Computed values

| crystal | case | method | remark | total detachment energy of 2 H to free atoms at unchanged charge state +1 [eV] | total detachment energy of 2 H to free atoms at unchanged charge state 0 [eV] | Eb relative to 2 free H atoms (positive if bound), EF at the CBM of a-HfO2 [eV] |
|---|---|---|---|---|---|---|
| an O vacancy with added 2 H near the interface of amorphous HfO2 on amorphous SiO2 (model 2) | 0.3 Å into the amorphous HfO2 from interface 1 | r²SCAN | one site in one model; not checked against measurements | 4.46 | 5.44 | 5.44 |